Simulation summary

(001)-oriented YCo4Sn6 surface (I-42m, #121), film 4.6 angstroms in thickness / MACE-MPA-0 (machine-learned potential) / surface energy: 1.07 J/m²
Pd2Au6Al, thin (100)-oriented layer, slab thickness of about 14 Å, indexed in the ordered cell, Au atoms nearest the surface replaced with Cu / DFT-r2SCAN / density of states within about 0.2 eV of the Fermi level: 0.319 states/eV per atom
Rb2OsO2F4 (C2/m), neutral Os vacancy, 36-atom cell / DFT-r2SCAN / mean outward shift of the defect site's first shell of neighbours: -1.508 Å / largest shift of a host atom: 1.608 Å
(100)-oriented Ba6PdAg5 surface (Cmmm, #65), film 8.4 angstroms in thickness / DFT-HSE06 / work function: 2.34 eV
Ti5ZnSb2 (I4/mcm), (101) surface, 6.9 Å film / DFT-PBEsol / density of states within about 0.2 eV of the Fermi level: 1.260 states/eV per atom
LaAu2ZnGa (I-4m2, #119) / DFT-PBEsol / density of states within about 0.4 eV of the Fermi level: 0.592 states/eV per atom
(100)-oriented TaNb4Ge3 surface (I4/mcm, #140), film 10.1 angstroms in thickness / PET-OMAD-S (machine-learned potential) / surface energy: 2.40 J/m²
V6AlSn (Pm-3, #200), indium atom occupying an aluminum lattice site, 1 of 4 replaced / HISS / density of states within about 0.4 eV of the Fermi level: 0.659 states/eV per atom
V4Mo5 (C2/m), (110) surface, 3.7 Å film / DFT-PBEsol / surface energy: 3.27 J/m²
Mo2Zn, (10-10) film, about 12 Å thick ({211} on the underlying cubic axes), with W for the outermost Mo / MGGAC / work function: 4.17 eV
(110)-oriented Au3In3Sn2 surface (Pmm2, #25), film 4.8 angstroms in thickness / WC (remark: doubtful: it includes the strain energy of another functional's geometry) / surface energy: 0.68 J/m²
Y2HfIr3 (P4/mmm, #123), neutral hafnium on the yttrium site, supercell of 24 atoms / HISS / density of states within about 0.4 eV of the Fermi level: 0.312 states/eV per atom
Pt2Ni2Cu3Ru (I4mm, #107) / DFT-PBEsol / bulk modulus: 226 GPa
Co2C (Pnnm) / MACE-MPA-0 (machine-learned potential) / shear modulus (Hill average): 64.30 GPa / Young's modulus (Hill average): 171.0 GPa / Poisson's ratio (Hill average): 0.330 / longitudinal speed of sound in a polycrystal: 5.674 km/s / transverse speed of sound in a polycrystal: 2.861 km/s / elastic Debye temperature: 456.6 K
(100)-oriented MnNi5 surface (Cmmm, #65), film 3.5 angstroms in thickness / vdW-DF2 / density of states within about 0.2 eV of the Fermi level: 1.491 states/eV per atom / spin polarisation near the Fermi level: -67.12 % / largest spin moment on one atom: 3.803 μB
Y3CuSiSe7 (P63, #173), neutral lithium interstitial, 24-atom supercell, referenced to the pure elements / r2SCAN+D3(BJ) / formation energy: 0.64 eV
NaLi2InF6 (R3, #146), neutral lithium on the sodium site, supercell of 40 atoms / evGW0@PBEsol / calculated widest gap near the Fermi level: 9.899 eV / calculated gap between filled and empty levels: 9.899 eV
Sn4S7Te (Pm), neutral S-on-Sn antisite (site 1 of 4), 24-atom cell / optB86b-vdW / density of states within about 0.4 eV of the Fermi level: 0.139 states/eV per atom
Ti2Mo5 (R-3m, #166) / DFT-r2SCAN / formation energy: -0.13 eV per atom
(110)-oriented TaRu5Si4 surface (P4/mmm, #123), film 8.2 angstroms in thickness / DFT-HSE06 / work function: 4.83 eV
Ta8AgAu3 (P1) / DFT-HSE06 / density of states within about 0.4 eV of the Fermi level: 0.608 states/eV per atom
Y2IrRh3Ge4 (C222, #21), lead atom occupying a germanium lattice site (next to 1 Ge and 4 Rh), 1 of 12 replaced / r2SCAN+rVV10 / density of states within about 0.4 eV of the Fermi level: 0.425 states/eV per atom
Rb2AsP2 (Fmmm, #69), neutral phosphorus on the arsenic site, 50-atom supercell, referenced to the pure elements / DFT (LDA) (remark: doubtful: it includes the strain energy of another functional's geometry) / formation energy: -0.13 eV
La3InGe (Fmmm, #69) / DFT (LDA) / formation energy: -0.58 eV per atom